Calculated properties

harmonic transition-state theory on optB88-vdW//rev-vdW-DF2 gives the reaction Ru(cyclo[C(CH(CH2)(CH3))CHCHC(CH3)CHCH])(chd)* → Ru(chd)* + cyclo[C(CH(CH2)(CH3))CHCHC(CH3)CHCH]* on Ru(10-15) (chd: 1,3-cyclohexadiene) (remark: the same calculation in rev-vdW-DF2 missed its lab check on barriers; the barrier may be too low, as DFT didn't follow the whole path) a log10 of the forward rate constant in s⁻¹ (200 °C) of 12.2, a log10 of the forward rate constant in s⁻¹ (300 °C) of 12.3, a log10 of the forward rate constant in s⁻¹ (400 °C) of 12.4 and a log10 of the backward rate constant in s⁻¹ (300 °C, per site at unit coverages) of 2.2.

harmonic transition-state theory on r2SCAN+rVV10//rev-vdW-DF2 predicts that the elementary step CH₃C(CH)CH₂* + O* → CH₃C(CH)CH* + OH* on Mo(110) (remark: the same calculation in rev-vdW-DF2 missed its lab check on barriers) has a log10 of the forward rate constant in s⁻¹ (200 °C, per site at unit coverages) of -0.3, a log10 of the forward rate constant in s⁻¹ (300 °C, per site at unit coverages) of 2.1, a log10 of the forward rate constant in s⁻¹ (400 °C, per site at unit coverages) of 3.7 and a log10 of the backward rate constant in s⁻¹ (300 °C, per site at unit coverages) of 7.2.

harmonic transition-state theory on r2SCAN+rVV10//rev-vdW-DF2 predicts that the reaction Rh(acac)(cod)* → Rh(CH3C(O)CHC(CH2)O)(cod)* + H* on Rh(111) precovered with 5.1 H per nm² (1.57 nm² cell, acac: acetylacetonate, cod: 1,5-cyclooctadiene) (remark: the same calculation in rev-vdW-DF2 missed its lab check on clean surfaces' barriers; the slab's lower magnetic state isn't used; may be too fast, as any rise to the separated fragments isn't counted) has a log10 of the forward rate constant in s⁻¹ (200 °C) of 10.0, a log10 of the forward rate constant in s⁻¹ (300 °C) of 10.5 and a log10 of the forward rate constant in s⁻¹ (400 °C) of 10.9.